First-principles data

AlY2InN4 (I-4, no. 82)
functional: PBEsol
wavenumber of the lowest-lying optical phonon at the Brillouin zone centre (negative if imaginary): 148.2 1/cm
relative permittivity εr (electronic contribution, averaged over directions): 6.590
static refractive index n(0) averaged over directions: 2.567

Mg3BN3 (magnesium boron nitride) (P6_3/mmc, no. 194), under biaxial strain of -0.75% in the (0001) plane
functional: PBEsol
wavenumber of the lowest-lying optical phonon at the Brillouin zone centre (negative if imaginary): 49.80 1/cm

Mg4HgSTe4 (R3m, no. 160)
functional: PET-MAD-S 1.6 (machine-learned potential)
wavenumber of the lowest-lying optical phonon at the Brillouin zone centre (negative if imaginary): 21.27 1/cm

Ga2ZnAu2 (P-3m1, no. 164), lattice fixed to that of Pt2ZnGa2
functional: HSE06
wavenumber of the lowest-lying optical phonon at the Brillouin zone centre (negative if imaginary): 57.20 1/cm